Simulation summary

compound & symmetry & system & functional & shortest Ti–Ti distance [Å] & shortest Ti–Al distance [Å] & shortest Al–Al distance [Å] \\
\hline
orthorhombic Al2 Ti1 & No. 65 & site-exchange disorder, long-range order parameter -0.01, where 1 is ordered and 0 random & PBEsol & 2.66 & 2.67 & 2.68 \\